The reaction NH2* + benzotriazole → C6H4N3* + NH3 on amorphous Si3N4 with 4.3 NH2 and 4.3 NH per nm² (1.16 nm² cell) was studied in rev-vdW-DF2//r2SCAN+rVV10 (remark: r2SCAN+rVV10 missed its lab check on barriers; its edge-sharing tetrahedra may be unusually reactive; one patch of a glass that a learned potential made; the saddle may be that of another motion; the slab has a lower form), where its ΔE‡ (from the adsorbed state) equals 1.13 eV and its saddle-point energy relative to the isolated reactants equals 0.10 eV.

The reaction Si-H* + HfCp(NMe2)3 → Si-Hf(C5H5)(NMe2)2* + HNMe2 (HfCp(NMe2)3 = (cyclopentadienyl)tris(dimethylamido)hafnium) on H/Si(100)-(2×1) at one H per dimer atom (1.18 nm² surface unit cell) was studied in ωB97M-V//r2SCAN+rVV10 (remark: r2SCAN+rVV10 missed its lab check on barriers), where its ΔE‡ (from the adsorbed state) equals 0.78 eV and its saddle-point energy relative to the isolated reactants equals -0.03 eV.

Within ωB97M-V//r2SCAN+rVV10, the reaction O-H* + Si3H8 → O-SiH(SiH3)2* + H2 on methylated amorphous SiO2 (a model of SiOCH), with 2.8 Si-CH3 and 1.4 OH per nm² (1.45 nm² cell) (remark: r2SCAN+rVV10 missed its lab check on barriers; one patch of a glass that a learned potential made; the slab may have a lower form) is found to have a ΔE‡ (from the adsorbed state) of 1.76 eV and a saddle-point energy relative to the isolated reactants of 1.19 eV.

Within RPBE//r2SCAN+rVV10, the reaction SiH2Cl2(g) → SiH2Cl* + Cl* (dissociative adsorption) at the two atoms of one dimer (bare Ge and bare Ge) on otherwise H-covered Si0.5Ge0.5(001)-2×1, strained to the lattice of Si (−2.0%) (2.36 nm² cell) (remark: r2SCAN+rVV10 missed its lab check on barriers; one random arrangement of the alloy) is found to have a transition-state energy relative to the adsorbed state of 0.43 eV, an energy of the transition state above the separated reactants of 0.65 eV, a reverse barrier of 1.35 eV and an overall energy barrier (largest rise from any state to a later one) of 0.65 eV.

The reaction SiHCl(g) → SiHCl* (addition to dangling bonds; the Si atom bridges the two sites) at an atom of a step's edge and a top atom bonded to it (bare C and bare Si) on otherwise H-passivated 4H-SiC(0001) surface with bilayer-high steps (surface cell area 2.62 nm²) was studied in r2SCAN+rVV10 (remark: this method missed its lab check on barriers; no saddle was found), where its reaction barrier referenced to the starting point of the path equals 0.00 eV.

Within ωB97M-V//r2SCAN+rVV10, the ligand transfer F* + AlCl(CH3)2 → CH3* + AlFCl(CH3), which hands CH3 to a top Hf atom (originally bonded to 5 F and 3 O) on fluorinated (-111) facet of m-HfO2 carrying 18.3 F per square nanometre (surface unit cell of 1.31 nm²) (remark: r2SCAN+rVV10 missed its lab check on barriers; a higher saddle may lie on the way; other bonds change too; the barrier may be largely the molecule's release from another site; the starting site has a lower form; the surface is metastable, as it has a lower form) is found to have a ΔE‡ relative to the adsorbed state of 1.07 eV, a ΔE_TS (relative to the separated reactants) of -0.43 eV, an E_TS − E_products(ads) of 0.69 eV and an overall energy barrier, desorption included (largest energy rise from any state to any later state) of 1.87 eV.